Relaxed structures from a DFT study of these cases:
- trimethylindium adsorbed on a full inhibitor layer of (dimethylamino)trimethylsilane (bound by SiMe3(NMe2) + H* → SiC3H9* + C2H7N; 2.7 per nm²) on amorphous Al2O3 with 7.2 OH per nm²
- the reaction O-H* + InMe3 → O-InMe2* + CH4 (InMe3 = trimethylindium) at a full inhibitor layer of (dimethylamino)trimethylsilane (bound by SiMe3(NMe2) + H* → SiC3H9* + C2H7N; 2.7 per nm²) on amorphous Al2O3 with 7.2 OH per nm²
- the reaction O-[C3H9Si]* + InMe3 → O-InMe2* + [C3H9Si]Me (InMe3 = trimethylindium) at a full inhibitor layer of (dimethylamino)trimethylsilane (bound by SiMe3(NMe2) + H* → SiC3H9* + C2H7N; 2.7 per nm²) on amorphous Al2O3 with 7.2 OH per nm²
- trimethylindium adsorbed on a full inhibitor layer of (dimethylamino)trimethylsilane (bound by SiMe3(NMe2) + H* → SiC3H9* + C2H7N; 2.7 per nm²), less one molecule per cell, on amorphous Al2O3 with 7.2 OH per nm²
- the reaction O-H* + InMe3 → O-InMe2* + CH4 (InMe3 = trimethylindium) at a full inhibitor layer of (dimethylamino)trimethylsilane (bound by SiMe3(NMe2) + H* → SiC3H9* + C2H7N; 2.7 per nm²), less one molecule per cell, on amorphous Al2O3 with 7.2 OH per nm²
- the reaction O-[C3H9Si]* + InMe3 → O-InMe2* + [C3H9Si]Me (InMe3 = trimethylindium) at a full inhibitor layer of (dimethylamino)trimethylsilane (bound by SiMe3(NMe2) + H* → SiC3H9* + C2H7N; 2.7 per nm²), less one molecule per cell, on amorphous Al2O3 with 7.2 OH per nm²

They can include metastable forms and reference structures, such as a clean host or a free molecule. Learned potentials proposed many of the starting structures, and made any amorphous part.

A slab (Al36C12H47InO61Si3), relaxed in r2SCAN+rVV10 with the first 52 atoms held:
160
Lattice="10.3634 0 0 -0.0736 10.699 0 0 0 30" pbc="T T F"
H 0.559 4.656 6
H 9.607 0.713 6.199
H 5.632 10.403 6.731
O 0.467 5.129 6.829
O 9.748 10.666 6.761
H 9.216 6.821 7.071
O 5.081 10.394 7.52
H 5.85 3.325 7.611
H 1.074 0.032 7.696
O 8.667 6.339 7.703
O 9.895 2.857 7.856
O 7.309 9.059 7.923
O 7.394 1.112 8.008
O 5.21 2.731 8.013
O 2.407 3.369 8.13
Al 9.449 4.684 8.081
Al 1.776 5.05 8.104
O 2.843 6.349 8.106
Al 8.641 10.293 8.097
O 1.708 0.529 8.281
Al 1.059 2.227 8.485
Al 5.694 1.061 8.626
O 7.882 4.029 8.639
O 9.609 8.793 8.656
Al 8.473 2.212 8.85
Al 5.698 9.097 8.78
Al 8.071 7.672 8.858
O 3.776 9.044 9.201
Al 3.864 3.176 9.336
O 0.419 4.942 9.326
O 9.387 0.712 9.424
Al 3.141 7.388 9.432
O 4.031 1.361 9.509
O 6.329 7.542 9.528
Al 2.936 10.63 9.5
O 5.972 10.427 9.972
Al 6.879 4.149 10.114
O 0.801 2.328 10.245
O 5.134 4.168 10.174
Al 10.305 8.272 10.16
O 1.593 7.613 10.329
O 9.011 7.104 10.36
O 7.605 2.534 10.503
O 2.728 4.054 10.619
Al 0.226 0.58 10.739
O 4.096 6.629 10.674
Al 0.954 4.024 10.781
O 1.936 10.629 10.955
O 7.274 5.504 11.122
Al 5.875 6.843 11.183
O 9.971 9.604 11.252
Al 4.009 4.947 11.604
Al 5.879 10.122 11.64
Al 8.89 5.924 11.7
O 10.062 4.549 11.951
Al 8.008 1.816 12.093
Al 2 7.281 12.084
O 9.727 1.305 12.212
O 6.372 8.456 12.189
O 4.383 10.541 12.505
O 6.872 0.553 12.588
O 2.474 5.649 12.563
O 5.24 5.967 12.61
O 0.292 7.451 12.678
Al 2.547 10.394 12.698
O 4.49 3.6 12.813
Al 10.096 9.149 12.9
O 2.758 8.528 13.081
O 7.608 3.119 13.177
O 2.298 1.439 13.312
O 8.628 5.939 13.503
O 0.893 10.233 13.534
Al 0.373 1.219 13.733
Al 3.503 2.551 13.804
Al 6.014 3.342 13.81
Al 9.696 4.347 13.825
Al 7.08 8.526 13.865
Al 5.36 0.236 14.038
O 8.827 8.626 13.964
Al 2.258 5.397 14.299
Al 5.151 6.15 14.311
O 0.208 2.887 14.367
Al 9.968 7.055 14.441
O 5.057 1.911 14.503
O 0.553 5.52 14.528
H 1.614 3.342 14.846
O 2.574 3.713 14.808
O 6.508 7.155 14.776
O 6.611 9.99 14.801
O 6.045 4.73 14.923
O 3.513 6.539 14.858
O 3.85 10.014 14.912
O 9.443 0.831 14.98
Al 2.863 8.322 14.957
Al 7.653 5.642 15.091
O 1.018 8.02 15.207
O 8.647 4.174 15.352
Al 8.022 10.672 15.706
Al 9.239 2.526 15.777
O 8.866 6.772 15.933
H 3.799 10.22 15.857
H 0.948 8.06 16.172
O 7.611 1.631 16.271
H 8.56 7.61 16.332
O 3.039 8.408 16.713
H 6.895 1.967 16.82
O 8.403 9.5 16.917
H 0.435 5.608 17.029
O 10.153 2.596 17.238
H 6.174 7.695 17.194
H 2.025 4.888 17.343
H 5.131 6.29 17.519
H 6.168 3.701 17.567
H 4.415 3.751 17.598
H 1.159 9.54 17.62
H 5.302 10.445 17.568
H 0.601 0.496 17.675
H 5.21 2.186 17.731
C 1.055 5.132 17.789
C 5.436 7.277 17.882
C 5.285 3.238 18.016
Si 3.953 8.406 18.053
C 0.525 10.227 18.183
H 3.79 0.175 18.258
C 4.551 10.167 18.319
Si 0.208 3.599 18.441
Si 9.138 9.627 18.392
H 1.233 5.854 18.589
H 9.611 7.193 18.578
H 8.329 4.628 18.743
H 8.25 1.129 18.946
H 5.917 7.131 18.853
H 2.279 2.381 19.055
C 9.116 7.945 19.197
H 0.999 10.368 19.159
H 5.015 10.308 19.297
C 8.281 0.159 19.447
C 9.039 4.116 19.401
H 8.095 7.601 19.379
C 1.41 2.754 19.607
H 2.928 6.762 19.596
C 2.989 7.852 19.557
H 1.971 8.245 19.574
H 7.182 10.533 19.633
H 8.543 3.241 19.834
H 0.968 1.908 20.137
In 5.338 3.426 20.188
H 9.28 4.802 20.217
H 9.634 7.971 20.16
H 8.77 0.297 20.415
H 1.765 3.467 20.36
H 3.491 8.183 20.47
H 6.651 5.762 20.735
H 4.916 6.046 20.909
H 4.119 1.118 21.035
C 5.722 5.343 21.125
H 5.847 1.018 21.395
C 4.975 1.675 21.417
H 5.81 5.232 22.205
H 4.783 1.96 22.451

A slab (Al36C12H47InO61Si3), relaxed in r2SCAN+rVV10 with the first 52 atoms held:
160
Lattice="10.3634 0 0 -0.0736 10.699 0 0 0 30" pbc="T T F"
H 0.559 4.656 6
H 9.607 0.713 6.199
H 5.632 10.403 6.731
O 0.467 5.129 6.829
O 9.748 10.666 6.761
H 9.216 6.821 7.071
O 5.081 10.394 7.52
H 5.85 3.325 7.611
H 1.074 0.032 7.696
O 8.667 6.339 7.703
O 9.895 2.857 7.856
O 7.309 9.059 7.923
O 7.394 1.112 8.008
O 5.21 2.731 8.013
O 2.407 3.369 8.13
Al 9.449 4.684 8.081
Al 1.776 5.05 8.104
O 2.843 6.349 8.106
Al 8.641 10.293 8.097
O 1.708 0.529 8.281
Al 1.059 2.227 8.485
Al 5.694 1.061 8.626
O 7.882 4.029 8.639
O 9.609 8.793 8.656
Al 8.473 2.212 8.85
Al 5.698 9.097 8.78
Al 8.071 7.672 8.858
O 3.776 9.044 9.201
Al 3.864 3.176 9.336
O 0.419 4.942 9.326
O 9.387 0.712 9.424
Al 3.141 7.388 9.432
O 4.031 1.361 9.509
O 6.329 7.542 9.528
Al 2.936 10.63 9.5
O 5.972 10.427 9.972
Al 6.879 4.149 10.114
O 0.801 2.328 10.245
O 5.134 4.168 10.174
Al 10.305 8.272 10.16
O 1.593 7.613 10.329
O 9.011 7.104 10.36
O 7.605 2.534 10.503
O 2.728 4.054 10.619
Al 0.226 0.58 10.739
O 4.096 6.629 10.674
Al 0.954 4.024 10.781
O 1.936 10.629 10.955
O 7.274 5.504 11.122
Al 5.875 6.843 11.183
O 9.971 9.604 11.252
Al 4.009 4.947 11.604
Al 5.878 10.121 11.642
Al 8.89 5.927 11.701
O 10.062 4.553 11.95
Al 8.007 1.815 12.092
Al 1.996 7.28 12.085
O 9.726 1.307 12.207
O 6.372 8.454 12.192
O 4.38 10.537 12.51
O 6.87 0.555 12.585
O 2.473 5.648 12.561
O 5.239 5.969 12.613
O 0.288 7.448 12.676
Al 2.544 10.39 12.694
O 4.495 3.598 12.807
Al 10.094 9.147 12.901
O 2.753 8.527 13.083
O 7.608 3.117 13.177
O 2.298 1.435 13.304
O 8.625 5.942 13.505
O 0.89 10.234 13.53
Al 0.373 1.22 13.725
Al 3.503 2.548 13.791
Al 6.015 3.336 13.813
Al 9.699 4.352 13.821
Al 7.077 8.521 13.871
Al 5.355 0.23 14.045
O 8.825 8.62 13.965
Al 2.257 5.394 14.297
Al 5.149 6.145 14.316
O 0.211 2.89 14.357
Al 9.964 7.056 14.445
O 5.05 1.908 14.501
O 0.554 5.525 14.528
H 1.609 3.337 14.826
O 2.572 3.708 14.794
O 6.502 7.154 14.792
O 6.615 9.991 14.795
O 6.043 4.723 14.925
O 3.51 6.537 14.858
O 3.868 9.992 14.927
O 9.44 0.835 14.966
Al 2.861 8.317 14.961
Al 7.653 5.637 15.093
O 1.011 8.031 15.203
O 8.651 4.178 15.345
Al 8.017 10.687 15.698
Al 9.23 2.527 15.763
O 8.864 6.769 15.94
H 3.851 10.155 15.882
O 7.603 1.649 16.245
H 0.918 8.131 16.16
H 8.553 7.605 16.336
O 3.037 8.405 16.72
H 6.925 1.966 16.858
O 8.402 9.524 16.915
H 0.705 5.608 17.027
O 10.151 2.596 17.22
H 5.834 6.937 17.209
H 2.185 4.652 17.25
H 0.637 0.448 17.446
H 4.752 2.675 17.543
H 5.767 9.852 17.508
H 1.23 9.507 17.599
C 1.279 5.018 17.745
H 4.519 5.848 17.698
C 5.062 6.759 17.965
Si 3.929 8.248 18.068
C 0.576 10.246 18.063
H 6.154 3.542 18.211
H 4.335 10.686 18.168
C 4.967 9.795 18.253
H 6.018 1.76 18.406
C 5.472 2.704 18.366
Si 0.26 3.595 18.402
Si 9.197 9.661 18.357
H 1.595 5.675 18.558
H 9.715 7.239 18.564
H 8.507 4.846 18.657
H 5.566 6.578 18.918
H 8.452 1.204 18.97
H 2.214 2.235 19.025
H 1.038 10.517 19.016
C 9.184 7.981 19.165
H 5.434 9.84 19.239
C 9.145 4.266 19.331
H 8.163 7.616 19.31
C 8.441 0.226 19.457
H 2.047 7.43 19.518
C 1.387 2.678 19.597
C 2.872 8.138 19.608
H 7.335 10.67 19.697
H 8.543 3.459 19.756
H 2.441 9.109 19.852
H 0.898 1.867 20.14
H 9.445 4.929 20.146
H 9.667 8.016 20.145
In 4.494 2.879 20.321
H 1.777 3.388 20.333
H 8.989 0.321 20.399
H 3.516 5.427 20.38
H 3.486 7.828 20.458
H 3.693 0.323 20.89
C 4.097 4.857 21.105
H 5.036 5.389 21.27
C 4.276 1.049 21.459
H 5.259 0.611 21.646
H 3.55 4.816 22.047
H 3.785 1.224 22.415

A slab (Al36C9H38O61Si3), relaxed in r2SCAN+rVV10 with the first 52 atoms held:
147
Lattice="10.3634 0 0 -0.0736 10.699 0 0 0 27.5" pbc="T T F"
H 0.559 4.656 6
H 9.607 0.713 6.199
H 5.632 10.403 6.731
O 0.467 5.129 6.829
O 9.748 10.666 6.761
H 9.216 6.821 7.071
O 5.081 10.394 7.52
H 5.85 3.325 7.611
H 1.074 0.032 7.696
O 8.667 6.339 7.703
O 9.895 2.857 7.856
O 7.309 9.059 7.923
O 7.394 1.112 8.008
O 5.21 2.731 8.013
O 2.407 3.369 8.13
Al 9.449 4.684 8.081
Al 1.776 5.05 8.104
O 2.843 6.349 8.106
Al 8.641 10.293 8.097
O 1.708 0.529 8.281
Al 1.059 2.227 8.485
Al 5.694 1.061 8.626
O 7.882 4.029 8.639
O 9.609 8.793 8.656
Al 8.473 2.212 8.85
Al 5.698 9.097 8.78
Al 8.071 7.672 8.858
O 3.776 9.044 9.201
Al 3.864 3.176 9.336
O 0.419 4.942 9.326
O 9.387 0.712 9.424
Al 3.141 7.388 9.432
O 4.031 1.361 9.509
O 6.329 7.542 9.528
Al 2.936 10.63 9.5
O 5.972 10.427 9.972
Al 6.879 4.149 10.114
O 0.801 2.328 10.245
O 5.134 4.168 10.174
Al 10.305 8.272 10.16
O 1.593 7.613 10.329
O 9.011 7.104 10.36
O 7.605 2.534 10.503
O 2.728 4.054 10.619
Al 0.226 0.58 10.739
O 4.096 6.629 10.674
Al 0.954 4.024 10.781
O 1.936 10.629 10.955
O 7.274 5.504 11.122
Al 5.875 6.843 11.183
O 9.971 9.604 11.252
Al 4.009 4.947 11.604
Al 5.878 10.119 11.639
Al 8.89 5.925 11.701
O 10.066 4.554 11.954
Al 8.003 1.815 12.093
Al 1.999 7.282 12.085
O 9.724 1.308 12.205
O 6.371 8.454 12.191
O 4.382 10.542 12.497
O 6.868 0.55 12.589
O 2.476 5.652 12.566
O 5.24 5.969 12.614
O 0.294 7.453 12.684
Al 2.548 10.396 12.698
O 4.489 3.602 12.808
Al 10.096 9.151 12.902
O 2.757 8.53 13.08
O 7.597 3.114 13.175
O 2.293 1.444 13.299
O 8.631 5.943 13.505
O 0.89 10.238 13.536
Al 0.369 1.225 13.722
Al 3.499 2.552 13.793
Al 6.009 3.344 13.811
Al 9.708 4.355 13.827
Al 7.08 8.523 13.866
Al 5.363 0.242 14.03
O 8.828 8.628 13.969
Al 2.263 5.401 14.304
Al 5.15 6.151 14.316
O 0.211 2.889 14.364
Al 9.97 7.06 14.449
O 5.05 1.914 14.499
O 0.559 5.527 14.538
H 1.62 3.343 14.846
O 2.578 3.715 14.803
O 6.509 7.154 14.782
O 6.607 9.987 14.798
O 9.415 0.842 14.95
O 6.04 4.728 14.93
O 3.514 6.548 14.863
O 3.846 10.028 14.895
Al 2.865 8.332 14.957
Al 7.654 5.639 15.09
O 1.02 8.032 15.212
O 8.645 4.171 15.34
Al 8.021 10.664 15.699
Al 9.227 2.523 15.763
H 3.795 10.23 15.841
O 8.868 6.767 15.937
H 0.93 8.126 16.171
O 7.593 1.621 16.278
H 8.56 7.601 16.339
O 3.059 8.448 16.71
O 8.416 9.501 16.911
H 6.991 1.879 16.977
H 0.697 5.571 17.075
O 10.128 2.575 17.226
H 6.082 7.456 17.214
H 2.134 4.596 17.439
H 0.626 0.475 17.503
H 5.568 10.307 17.46
H 1.235 9.536 17.623
H 4.913 6.198 17.67
C 1.199 4.989 17.851
H 4.084 0.256 18.044
C 5.329 7.17 17.952
Si 3.979 8.465 18.047
C 0.569 10.258 18.098
C 4.763 10.171 18.189
H 8.327 4.869 18.33
Si 0.093 3.6 18.442
Si 9.203 9.625 18.36
H 9.762 7.205 18.51
H 1.458 5.659 18.674
H 5.83 7.048 18.916
H 8.352 1.116 19.043
C 8.857 4.314 19.11
C 9.242 7.932 19.137
H 1.015 10.513 19.063
H 5.193 10.329 19.18
H 8.235 7.548 19.315
H 2.155 7.461 19.408
C 8.377 0.116 19.484
H 1.906 2.241 19.452
H 8.197 3.524 19.477
C 2.962 8.174 19.59
H 7.28 10.498 19.686
C 0.984 2.7 19.817
H 9.032 5.006 19.937
H 2.508 9.095 19.957
H 9.761 7.966 20.099
H 0.368 1.911 20.252
H 8.894 0.197 20.443
H 3.588 7.771 20.39
H 1.253 3.394 20.618

A slab (Al36C9H38O61Si3), relaxed in r2SCAN+rVV10 with the first 52 atoms held:
147
Lattice="10.3634 0 0 -0.0736 10.699 0 0 0 27.5" pbc="T T F"
H 0.559 4.656 6
H 9.607 0.713 6.199
H 5.632 10.403 6.731
O 0.467 5.129 6.829
O 9.748 10.666 6.761
H 9.216 6.821 7.071
O 5.081 10.394 7.52
H 5.85 3.325 7.611
H 1.074 0.032 7.696
O 8.667 6.339 7.703
O 9.895 2.857 7.856
O 7.309 9.059 7.923
O 7.394 1.112 8.008
O 5.21 2.731 8.013
O 2.407 3.369 8.13
Al 9.449 4.684 8.081
Al 1.776 5.05 8.104
O 2.843 6.349 8.106
Al 8.641 10.293 8.097
O 1.708 0.529 8.281
Al 1.059 2.227 8.485
Al 5.694 1.061 8.626
O 7.882 4.029 8.639
O 9.609 8.793 8.656
Al 8.473 2.212 8.85
Al 5.698 9.097 8.78
Al 8.071 7.672 8.858
O 3.776 9.044 9.201
Al 3.864 3.176 9.336
O 0.419 4.942 9.326
O 9.387 0.712 9.424
Al 3.141 7.388 9.432
O 4.031 1.361 9.509
O 6.329 7.542 9.528
Al 2.936 10.63 9.5
O 5.972 10.427 9.972
Al 6.879 4.149 10.114
O 0.801 2.328 10.245
O 5.134 4.168 10.174
Al 10.305 8.272 10.16
O 1.593 7.613 10.329
O 9.011 7.104 10.36
O 7.605 2.534 10.503
O 2.728 4.054 10.619
Al 0.226 0.58 10.739
O 4.096 6.629 10.674
Al 0.954 4.024 10.781
O 1.936 10.629 10.955
O 7.274 5.504 11.122
Al 5.875 6.843 11.183
O 9.971 9.604 11.252
Al 4.009 4.947 11.604
Al 5.878 10.119 11.639
Al 8.89 5.925 11.7
O 10.065 4.553 11.953
Al 8.002 1.814 12.093
Al 1.999 7.282 12.086
O 9.723 1.308 12.205
O 6.372 8.454 12.19
O 4.383 10.542 12.498
O 6.87 0.548 12.591
O 2.475 5.651 12.565
O 5.24 5.968 12.612
O 0.294 7.455 12.684
Al 2.548 10.396 12.701
O 4.487 3.603 12.811
Al 10.096 9.152 12.902
O 2.757 8.53 13.081
O 7.594 3.114 13.175
O 2.293 1.445 13.299
O 8.632 5.944 13.503
O 0.889 10.239 13.537
Al 0.368 1.226 13.723
Al 3.497 2.552 13.796
Al 6.007 3.344 13.813
Al 9.708 4.356 13.827
Al 7.079 8.524 13.866
Al 5.363 0.242 14.03
O 8.826 8.63 13.968
Al 2.262 5.4 14.303
Al 5.149 6.151 14.314
O 0.21 2.89 14.365
Al 9.97 7.06 14.449
O 5.049 1.914 14.501
O 0.559 5.527 14.539
O 2.577 3.715 14.807
O 6.508 7.153 14.78
O 6.604 9.986 14.804
O 9.412 0.845 14.949
H 1.618 3.344 14.851
O 6.039 4.729 14.932
O 3.514 6.545 14.86
O 3.834 10.034 14.895
Al 2.866 8.329 14.957
Al 7.653 5.642 15.088
O 1.021 8.029 15.215
O 8.642 4.172 15.335
Al 8.023 10.665 15.7
Al 9.224 2.525 15.76
H 3.769 10.264 15.833
O 8.868 6.766 15.934
H 0.941 8.096 16.177
O 7.589 1.62 16.277
H 8.564 7.6 16.342
O 3.064 8.426 16.708
O 8.437 9.504 16.906
H 6.991 1.881 16.978
H 0.644 5.567 17.066
O 10.114 2.593 17.23
H 6.239 7.902 17.226
H 2.083 4.643 17.536
H 5.254 10.607 17.471
H 5.284 6.462 17.645
H 1.202 9.648 17.565
H 0.583 0.582 17.661
C 1.12 5.028 17.889
C 5.522 7.491 17.939
Si 3.977 8.541 18.044
H 3.714 0.318 18.099
C 0.553 10.304 18.148
H 8.258 4.916 18.246
C 4.497 10.345 18.22
Si 9.198 9.623 18.37
Si 0.009 3.632 18.452
H 9.838 7.223 18.497
H 1.319 5.737 18.694
H 6.008 7.442 18.917
C 8.736 4.334 19.04
H 8.279 1.077 19.089
C 9.279 7.922 19.123
H 1.032 10.446 19.121
H 4.933 10.557 19.198
H 8.049 3.537 19.34
H 8.285 7.497 19.275
C 8.293 0.06 19.486
H 1.789 2.301 19.555
H 3.024 6.91 19.631
C 3.034 8 19.563
H 2 8.345 19.562
H 7.189 10.416 19.597
C 0.838 2.739 19.87
H 8.862 4.999 19.897
H 9.777 7.959 20.097
H 0.215 1.932 20.259
H 8.737 0.104 20.483
H 3.515 8.378 20.47
H 1.046 3.428 20.694

A slab (Al36C9H38O61Si3), relaxed in r2SCAN+rVV10 with the first 52 atoms held:
147
Lattice="10.3634 0 0 -0.0736 10.699 0 0 0 27.5" pbc="T T F"
H 0.559 4.656 6
H 9.607 0.713 6.199
H 5.632 10.403 6.731
O 0.467 5.129 6.829
O 9.748 10.666 6.761
H 9.216 6.821 7.071
O 5.081 10.394 7.52
H 5.85 3.325 7.611
H 1.074 0.032 7.696
O 8.667 6.339 7.703
O 9.895 2.857 7.856
O 7.309 9.059 7.923
O 7.394 1.112 8.008
O 5.21 2.731 8.013
O 2.407 3.369 8.13
Al 9.449 4.684 8.081
Al 1.776 5.05 8.104
O 2.843 6.349 8.106
Al 8.641 10.293 8.097
O 1.708 0.529 8.281
Al 1.059 2.227 8.485
Al 5.694 1.061 8.626
O 7.882 4.029 8.639
O 9.609 8.793 8.656
Al 8.473 2.212 8.85
Al 5.698 9.097 8.78
Al 8.071 7.672 8.858
O 3.776 9.044 9.201
Al 3.864 3.176 9.336
O 0.419 4.942 9.326
O 9.387 0.712 9.424
Al 3.141 7.388 9.432
O 4.031 1.361 9.509
O 6.329 7.542 9.528
Al 2.936 10.63 9.5
O 5.972 10.427 9.972
Al 6.879 4.149 10.114
O 0.801 2.328 10.245
O 5.134 4.168 10.174
Al 10.305 8.272 10.16
O 1.593 7.613 10.329
O 9.011 7.104 10.36
O 7.605 2.534 10.503
O 2.728 4.054 10.619
Al 0.226 0.58 10.739
O 4.096 6.629 10.674
Al 0.954 4.024 10.781
O 1.936 10.629 10.955
O 7.274 5.504 11.122
Al 5.875 6.843 11.183
O 9.971 9.604 11.252
Al 4.009 4.947 11.604
Al 5.879 10.119 11.639
Al 8.89 5.925 11.701
O 10.064 4.553 11.952
Al 8.003 1.815 12.093
Al 1.997 7.281 12.085
O 9.723 1.308 12.205
O 6.372 8.454 12.191
O 4.383 10.542 12.496
O 6.869 0.549 12.59
O 2.474 5.65 12.565
O 5.24 5.968 12.613
O 0.29 7.452 12.682
Al 2.548 10.396 12.7
O 4.488 3.602 12.809
Al 10.095 9.151 12.902
O 2.754 8.53 13.079
O 7.595 3.115 13.174
O 2.292 1.445 13.298
O 8.629 5.942 13.504
O 0.889 10.238 13.536
Al 0.368 1.224 13.722
Al 3.497 2.553 13.795
Al 6.007 3.344 13.811
Al 9.704 4.352 13.825
Al 7.077 8.524 13.867
Al 5.361 0.242 14.03
O 8.825 8.628 13.967
Al 2.26 5.4 14.303
Al 5.148 6.152 14.314
O 0.21 2.888 14.364
Al 9.967 7.057 14.447
O 5.049 1.914 14.5
O 0.556 5.525 14.534
H 1.617 3.344 14.848
O 2.576 3.715 14.805
O 6.507 7.153 14.781
O 6.603 9.987 14.802
O 9.412 0.844 14.949
O 6.038 4.728 14.93
O 3.512 6.548 14.861
O 3.831 10.036 14.89
Al 2.862 8.33 14.956
Al 7.652 5.639 15.09
O 1.017 8.027 15.211
O 8.641 4.168 15.338
Al 8.022 10.663 15.701
Al 9.229 2.524 15.765
H 3.762 10.262 15.829
O 8.866 6.764 15.935
H 0.936 8.098 16.172
O 7.597 1.619 16.288
H 8.562 7.598 16.342
O 3.051 8.44 16.707
O 8.431 9.494 16.902
H 7.002 1.881 16.992
H 0.676 5.56 17.053
O 10.135 2.591 17.225
H 6.215 7.896 17.234
H 2.125 4.639 17.497
H 5.232 10.621 17.494
H 5.231 6.473 17.649
H 1.186 9.647 17.557
H 0.571 0.578 17.688
C 1.167 5.019 17.865
C 5.492 7.495 17.946
H 3.687 0.328 18.115
Si 3.952 8.552 18.052
C 0.54 10.291 18.156
C 4.469 10.355 18.237
H 8.3 4.876 18.32
Si 0.073 3.618 18.448
Si 9.185 9.608 18.37
H 9.839 7.21 18.494
H 1.378 5.728 18.669
H 5.977 7.435 18.925
H 8.251 1.057 19.08
C 8.819 4.308 19.098
C 9.265 7.903 19.114
H 1.023 10.412 19.13
H 8.272 7.469 19.249
H 4.901 10.562 19.219
H 8.159 3.502 19.431
C 8.278 0.042 19.485
H 1.885 2.272 19.488
H 1.945 8.277 19.52
C 2.999 7.999 19.563
H 7.178 10.39 19.609
H 3.056 6.913 19.669
C 0.949 2.719 19.834
H 8.971 4.982 19.944
H 9.747 7.937 20.096
H 0.333 1.918 20.25
H 8.73 0.1 20.479
H 3.424 8.438 20.471
H 1.191 3.411 20.645

A slab (Al36C12H47InO61Si3), relaxed in r2SCAN+rVV10 with the first 52 atoms held:
160
Lattice="10.3634 0 0 -0.0736 10.699 0 0 0 30" pbc="T T F"
H 0.559 4.656 6
H 9.607 0.713 6.199
H 5.632 10.403 6.731
O 0.467 5.129 6.829
O 9.748 10.666 6.761
H 9.216 6.821 7.071
O 5.081 10.394 7.52
H 5.85 3.325 7.611
H 1.074 0.032 7.696
O 8.667 6.339 7.703
O 9.895 2.857 7.856
O 7.309 9.059 7.923
O 7.394 1.112 8.008
O 5.21 2.731 8.013
O 2.407 3.369 8.13
Al 9.449 4.684 8.081
Al 1.776 5.05 8.104
O 2.843 6.349 8.106
Al 8.641 10.293 8.097
O 1.708 0.529 8.281
Al 1.059 2.227 8.485
Al 5.694 1.061 8.626
O 7.882 4.029 8.639
O 9.609 8.793 8.656
Al 8.473 2.212 8.85
Al 5.698 9.097 8.78
Al 8.071 7.672 8.858
O 3.776 9.044 9.201
Al 3.864 3.176 9.336
O 0.419 4.942 9.326
O 9.387 0.712 9.424
Al 3.141 7.388 9.432
O 4.031 1.361 9.509
O 6.329 7.542 9.528
Al 2.936 10.63 9.5
O 5.972 10.427 9.972
Al 6.879 4.149 10.114
O 0.801 2.328 10.245
O 5.134 4.168 10.174
Al 10.305 8.272 10.16
O 1.593 7.613 10.329
O 9.011 7.104 10.36
O 7.605 2.534 10.503
O 2.728 4.054 10.619
Al 0.226 0.58 10.739
O 4.096 6.629 10.674
Al 0.954 4.024 10.781
O 1.936 10.629 10.955
O 7.274 5.504 11.122
Al 5.875 6.843 11.183
O 9.971 9.604 11.252
Al 4.009 4.947 11.604
Al 5.869 10.116 11.633
Al 8.896 5.918 11.695
O 10.073 4.539 11.971
Al 8.006 1.801 12.09
Al 2.002 7.295 12.083
O 9.736 1.319 12.237
O 6.36 8.449 12.178
O 4.381 10.566 12.483
O 6.883 0.523 12.589
O 2.479 5.665 12.559
O 5.237 5.959 12.614
O 4.513 3.545 12.726
O 0.292 7.46 12.683
Al 2.547 10.431 12.699
Al 10.104 9.164 12.909
O 2.737 8.566 13.058
O 7.594 3.074 13.198
O 2.279 1.483 13.319
O 8.642 5.954 13.49
O 0.888 10.26 13.554
Al 0.38 1.243 13.773
Al 3.485 2.611 13.812
Al 5.985 3.351 13.767
Al 9.733 4.361 13.849
Al 7.073 8.521 13.843
Al 5.37 0.251 14.012
O 8.82 8.647 13.968
Al 2.293 5.401 14.299
Al 5.119 6.16 14.313
Al 9.975 7.058 14.434
O 5.059 1.918 14.501
O 0.148 2.875 14.504
O 0.576 5.525 14.551
O 2.838 3.855 14.838
O 3.502 6.637 14.845
O 6.497 7.154 14.761
O 6.592 9.962 14.798
O 6.017 4.73 14.903
Al 2.841 8.374 14.939
O 3.864 10.012 14.868
O 9.401 0.803 15.028
Al 7.622 5.659 15.047
O 0.992 8.059 15.191
O 8.59 4.194 15.302
Al 9.024 2.507 15.687
Al 7.997 10.595 15.726
H 3.76 10.264 15.798
O 8.856 6.771 15.902
H 0.914 8.173 16.148
H 1.737 0.556 16.19
O 7.47 1.567 16.218
H 3.34 1.341 16.34
H 8.549 7.603 16.304
H 6.614 1.865 16.531
In 1.562 3.283 16.6
C 2.324 1.297 16.733
O 2.951 8.543 16.716
H 2.34 5.876 16.951
O 8.362 9.467 16.993
H 5.967 7.322 17.158
O 9.762 2.747 17.3
C 1.668 5.211 17.494
H 0.668 5.633 17.489
H 4.687 6.137 17.471
H 6.923 4.222 17.643
H 5.809 10.027 17.55
H 4.458 3.439 17.688
H 8.216 5.425 17.687
H 2.365 0.997 17.777
C 5.16 7.049 17.843
H 4.386 0.228 17.892
H 0.392 7.545 18.03
Si 3.931 8.455 18.006
C 7.749 4.613 18.243
C 4.908 10.057 18.17
H 10.256 0.806 18.349
H 0.909 10.129 18.284
H 2.029 5.134 18.519
Si 9.018 9.28 18.498
H 9.254 6.777 18.561
Si 8.989 3.286 18.669
C 9.891 7.649 18.686
C 4.437 3.316 18.773
H 5.614 6.808 18.808
C 0.015 10.523 18.772
H 7.412 1.346 18.851
H 5.248 2.661 19.081
H 3.488 2.878 19.074
H 4.554 4.294 19.237
H 7.316 5.028 19.157
H 5.23 10.212 19.201
C 8.019 1.944 19.532
H 2.408 7.26 19.566
C 2.975 8.192 19.591
H 0.23 4.907 19.725
H 10.284 7.627 19.707
H 7.021 8.43 19.663
H 2.275 9.004 19.798
H 0.246 10.636 19.836
C 10.224 3.904 19.928
C 7.734 9.236 19.855
H 0.719 3.23 20.009
H 7.177 10.153 20.012
H 8.656 1.268 20.1
H 7.341 2.426 20.244
H 3.676 8.136 20.429
H 8.252 8.995 20.789
H 9.736 3.92 20.906
